First-principles data

ordered Al0.5In0.5Sb (P-4m2, No. 115) by PET-OMAD-S (machine-learned potential) → mixing energy relative to AlSb and InSb in the F-43m structure 8.486 meV per atom